Ir3Ni (Pmmm), neutral Ni-on-Ir antisite (next to 10 Ir and 2 Ni), 32-atom cell by HSEsol -> density of states N(E) averaged over approximately EF ± 0.4 eV 0.821 states/eV per atom
intermetallic Ta₂Ru₃Pd₃ (Pmmm) by r2SCAN+SOC -> density of states N(E) averaged over approximately EF ± 0.4 eV 0.674 states/eV per atom
CaMgCu (P21/c), Sn substituting for Mg, 1 in 8 by r2SCAN+SOC -> density of states N(E) averaged over approximately EF ± 0.4 eV 0.504 states/eV per atom
In₄N₂PSb (Amm2), point defect Ru_Sb, 1 in 4 by PBEsol -> density of states N(E) averaged over approximately EF ± 0.4 eV 0.225 states/eV per atom
Ti2NiAl (I4/mmm) by HSE06 -> density of states N(E) averaged over approximately EF ± 0.4 eV 0.664 states/eV per atom
hafnium titanium vanadium silicide HfTi₂VSi₈ (P1), neutral antisite vanadium on the Si sublattice (next to 2 Hf, 2 Si, 2 Ti and 2 V), 36-atom cell by HSE12 -> density of states N(E) averaged over approximately EF ± 0.4 eV 0.226 states/eV per atom
Nb₃V₂C₂N₃ (P3m1), point defect Mo_Nb (site 1 of 3), 1 in 12 by HSE06 -> density of states N(E) averaged over approximately EF ± 0.4 eV 0.363 states/eV per atom
LaCu2Sb2S2O4 (I4/mmm), neutral Cu vacancy, 44-atom cell by r²SCAN -> density of states N(E) averaged over approximately EF ± 0.4 eV 0.363 states/eV per atom
intermetallic Y₅Ru₂Ga (Fmmm), point defect Cd_Ga, 1 in 4 by PBEsol -> density of states N(E) averaged over approximately EF ± 0.4 eV 0.765 states/eV per atom
Zr6FeGa2 (P-62m), neutral N interstitial, 27-atom cell by HSE06 -> density of states N(E) averaged over approximately EF ± 0.4 eV 0.712 states/eV per atom
CdI2-type zirconium ditelluride by HSE06+D3(BJ) -> density of states N(E) averaged over approximately EF ± 0.4 eV 0.178 states/eV per atom
intermetallic MnPd₉Au₂ (P4/mmm), point defect Ag_Au, 1 in 4 by HSE06 -> density of states N(E) averaged over approximately EF ± 0.4 eV 0.463 states/eV per atom, spin polarization ratio near the Fermi energy -31.35 %, maximum local spin moment 4.474 μB
intermetallic SrCa₂YPd (P2/m) by PBEsol -> density of states N(E) averaged over approximately EF ± 0.4 eV 0.875 states/eV per atom
intermetallic La₂GaAl₇ (P4̄m2), point defect Tl_Al (site 3 of 5), 14.3% Tl by AM05 -> density of states N(E) averaged over approximately EF ± 0.4 eV 0.514 states/eV per atom
intermetallic Ni₂AgAl₃ (P4/mmm) by HISS -> density of states N(E) averaged over approximately EF ± 0.4 eV 0.216 states/eV per atom
intermetallic CaScSn₆ (P4/mmm), point defect Nb_Sc, 1 in 4 by PBEsol -> density of states N(E) averaged over approximately EF ± 0.4 eV 0.522 states/eV per atom
Pt2NiCu5 (P-4m2) by vdW-DF2 -> density of states N(E) averaged over approximately EF ± 0.4 eV 0.686 states/eV per atom
intermetallic Hf₂Rh (Fd3̄m) by MS-B86bl -> density of states N(E) averaged over approximately EF ± 0.4 eV 0.871 states/eV per atom
Mg4Hf4Sb3As (Amm2) by BLYP -> density of states N(E) averaged over approximately EF ± 0.4 eV 0.427 states/eV per atom
beta-Mn-type Mo₃Al₂C, point defect O_C, 1 in 4 by MS0 -> density of states N(E) averaged over approximately EF ± 0.4 eV 0.648 states/eV per atom
intermetallic Zr₄MoIn₃ (P4/mmm) by LDA -> density of states N(E) averaged over approximately EF ± 0.4 eV 0.663 states/eV per atom
intermetallic SrPd₁₂ (Immm) by PBEsol -> density of states N(E) averaged over approximately EF ± 0.4 eV 1.357 states/eV per atom
A15 Nb₃Au, point defect Sb_Nb, 2.08% Sb by HSE06 -> density of states N(E) averaged over approximately EF ± 0.4 eV 0.850 states/eV per atom
α-molybdenum diboride, point defect Al_Mo, 1 in 8 by r2SCAN+SOC -> density of states N(E) averaged over approximately EF ± 0.4 eV 0.408 states/eV per atom
vanadium molybdenum tantalum sulfide VMo₂TaS₈ (P6̄m2), point defect Ta_Mo⁰, 36-atom cell by LDA -> density of states N(E) averaged over approximately EF ± 0.4 eV 0.436 states/eV per atom, spin polarization ratio near the Fermi energy -5.96 %, net μ_spin per cell 2.139 μB, maximum local spin moment 0.650 μB
intermetallic Hf₂CuGa (Fm3̄m), point defect Co_Cu, 25% Co by r2SCAN-L (remark: doubtful: the cells may differ in a second way, such as a distortion that only some of them made, so their differences needn't come from the stated change) -> density of states N(E) averaged over approximately EF ± 0.4 eV 0.620 states/eV per atom
RuCo2AlC (P4/mmm) by PBEsol -> density of states N(E) averaged over approximately EF ± 0.4 eV 0.664 states/eV per atom, spin polarization ratio near the Fermi energy -15.51 %, G_VRH 139.9 GPa, isotropic Young's modulus in the Voigt–Reuss–Hill (VRH) scheme 355.4 GPa, stiffness matrix element C11 484.3 GPa, stiffness matrix element C12 135.9 GPa
CaAuIn (Pnma), Pb substituting for In, 12.5% Pb by PBEsol -> density of states N(E) averaged over approximately EF ± 0.4 eV 0.463 states/eV per atom
intermetallic Nb₄W₅Mo (P4/mmm), point defect Ta_Nb (site 1 of 2), 12.5% Ta by PBEsol -> density of states N(E) averaged over approximately EF ± 0.4 eV 0.561 states/eV per atom
Nb2W4C3N3 (P3m1), Ta substituting for Nb (next to 6 C), 25% Ta by PBEsol -> density of states N(E) averaged over approximately EF ± 0.4 eV 0.269 states/eV per atom
intermetallic Ti₆Co₇Al₁₆ (Fm3̄m) by r²SCAN -> density of states N(E) averaged over approximately EF ± 0.4 eV 0.730 states/eV per atom
LaMn12 (I4/mmm), neutral Mn vacancy (12-fold site), 26-atom cell by PBEsol (remark: doubtful) -> density of states N(E) averaged over approximately EF ± 0.4 eV 1.324 states/eV per atom